{"formula": "single Ni atom adsorbed at a close-packed step of Mo(110)", "xc": "RPBE", "remark": "the same calculation in r2SCAN+rVV10 missed its lab check on barriers; the saddle is unconfirmed", "step-descent barrier by hopping, from the upper step edge [eV]": 0.696, "saddle-point energy for hopping down the step relative to the terrace-diffusion saddle point [eV]": 0.450}